DFT results

Calculations on B substituting for Si at the coincidence interface of tetragonal MoSi2(110) with bcc Ta(110) (one solute atom per 1.06 nm², matched at 3:7 surface cells, rotated by 24.7°, Ta strained by 1.4% and -3.1%) with DFT (PBEsol) (remark: not checked against measurements; an idealized interface, with no sites tried inside the Ta; the solute relaxes over 1 Å off that site) yield a segregation energy from a substitutional site in bulk MoSi2 (negative if bound) (most stable site) of -0.01 eV.